molybdenum phosphide in P6̄m2, N bound to the P vacancy
functional: r2SCAN+rVV10 on rescaled r2SCAN geometries
remark: not checked against measurements
log10 of the vacancy concentration per host atom required to trap 50% of the N at 100 °C: -51.6
log10 of the vacancy concentration per host atom required to trap 50% of the N at 400 °C: -29.0
log10 of the vacancy concentration per host atom required to trap 50% of the N at 800 °C: -18.6

indium phosphide, point defect Na_{In}, charge -1, spin 1/2, about C3v symmetry, nucleus: In with 4 P at 2.55 to 2.57 Å, 2.56 Å from the atom with the most spin, mean of 3 alike
functional: DD-PBE0 on HSE06 geometries
site spin magnetisation (Voronoi-cell integration): -0.003 electrons

alpha-alumina in R3̄c, N_{O}–Zr_{Al} complex, charge +1, spin 1/2, about C1 symmetry, nucleus: Al with 5 O at 1.86 to 2.00 Å and 1 N at 1.91 Å, 1.91 Å from the atom with the most spin
functional: DD-PBE0 on HSE06 geometries
remark: the isotropic part lacks core polarization
isotropic ²⁷Al HFCC: -21.1 MHz
²⁷Al anisotropic hyperfine constant b (A∥ = a + 2b): 1.24 MHz

the reaction CHCHCHCHCHO* + O* → CHCHCHCHCO* + OH* on Pt(111)
functional: rev-vdW-DF2
remark: not checked against measurements
reaction energy for separately adsorbed reactants and products: -0.50 eV

aluminum nitride, Ca_{Al}–Zr_{Al} complex, charge +1, spin 1/2, about C1 symmetry, nucleus: Zr with 4 N at 1.99 to 2.07 Å, part of the defect, 4.73 Å from the atom with the most spin
functional: DD-PBE0 on HSE06 geometries
remark: the isotropic part is numerically unsure by about 3 MHz; the isotropic part lacks core polarization
isotropic component of the ⁹¹Zr hyperfine tensor: 0.08 MHz

clean GaAs(111)B-2×2, neutral Se atom on As's site, 1.66 nm² cell
functional: rev-vdW-DF2//r2SCAN+rVV10
remark: r2SCAN+rVV10 missed its lab check; includes a rearrangement of the surface; its electronic state is in doubt
fifth-to-third atomic layer segregation energy ΔE_seg (negative when energetically favored): 0.03 eV

HfN in Fm-3m, interstitial C, another low site, C takes a site of N and pushes that atom out, C next to 1 N, host N displaced off the lattice sites, 0.01 Å from the nearest ideal N site
functional: DFT (r2SCAN)
remark: not checked against measurements
energy relative to the most stable r2SCAN site (C with 6 Hf and 1 N neighbors, host N displaced off the lattice sites) excluding zero-point energy: 0.07 eV

a-SiOₓ (x = 1.5, Si₄₄O₆₆ model), reaction Si-Si + HCl → Si-Cl + H-Si of one molecule with one Si-Si bond, final state, representative 2.37 Å Si–Si bond, attacked Si with 3 O + 1 Si neighbours, leaving Si with 2 O + 2 Si neighbours at 99°, 109°, 117° to the bond
functional: r2SCAN+rVV10
remark: the glass is a bond-switching model
distance d between the Si at the site of attack and the leaving Si: 4.05 Å
Si–Cl_mol distance at the attacked Si: 2.00 Å
d(Cl_molecule–H_transferred): 4.55 Å
distance between the leaving-group silicon and the transferring hydrogen: 1.48 Å